Simulation summary

When a Si dangling bond (backed by three Si, a centre of the Pb family) near the interface of structural model 2 of the Si(001)/SiO2 interface (1.2 Å into the Si from interface 2, total charge 0, reaction: Si-H + NH3 → Si-NH2 + H2) is calculated with HISS (remark: one path at one site in one model; the bonds that change differ from those named; not checked against measurements), the IS energy vs. isolated neutral passivated site + NH3(g) is 0.17 eV and the transition-state energy relative to the isolated neutral passivated site and gas-phase NH3 is 2.38 eV.